First-principles data

When an O vacancy near the interface of amorphous SiO2 on amorphous InGaZnO4 (0.1 Å into the amorphous SiO2 from interface 2) is calculated with hybrid DFT (HSE06) (remark: one site in one model; a nearby site is lower; a lower state of another sort isn't counted; this method missed its lab check), the +2/0 trap level above the valence band edge of amorphous InGaZnO4 is 1.96 eV.